Calculated properties

MgC<sub>2</sub>O<sub>4</sub>·2H<sub>2</sub>O [No. 70]
functional: r2SCAN+rVV10
a-axis electron effective mass: 3.1 mₑ
c-axis electron effective mass: 4.9 mₑ
m<sub>e</sub>*[010]: 18 mₑ

CsTlGeBr<sub>2</sub>Cl<sub>2</sub> [No. 107]
functional: r2SCAN+rVV10
electron effective mass in the ab plane: 0.23 mₑ
c-axis electron effective mass: 8.6 mₑ

Rb<sub>3</sub>PbNi<sub>2</sub>F<sub>9</sub> [No. 164]
functional: r2SCAN+U
electron effective mass in the ab plane: 3.8 mₑ
c-axis electron effective mass: 3.9 mₑ

Ca<sub>2</sub>MgSb<sub>2</sub> [No. 14]
functional: r2SCAN+rVV10
electron m* at 3° relative to the a axis: 0.41 mₑ
m<sub>e</sub>*[010]: 0.45 mₑ
electron effective mass at 3° from c*: 0.98 mₑ

C<sub>11</sub>H<sub>9</sub>ClN<sub>2</sub> [No. 2]
functional: r2SCAN+rVV10
conduction-band effective mass 3° off the bc-plane normal: 2.5 mₑ
electron effective mass at 5° from [011]: 3.5 mₑ
electron effective mass at 6° from [01−1]: 6.8 mₑ

Na<sub>2</sub>AgUS<sub>4</sub> [No. 10]
functional: r²SCAN
electron m* at 3° relative to the a axis: 6.8 mₑ
m<sub>e</sub>*[010]: 10 mₑ
electron effective mass at 3° from c*: 17 mₑ

RbDyGeBr6 [P312]
functional: r2SCAN+rVV10
electron effective mass in the ab plane: 1.4 mₑ
c-axis electron effective mass: 1.5 mₑ

K<sub>2</sub>Ni<sub>3</sub>S<sub>4</sub> [No. 70]
functional: r²SCAN
m<sub>e</sub>*[010]: 1.1 mₑ
c-axis electron effective mass: 1.4 mₑ
a-axis electron effective mass: 1.9 mₑ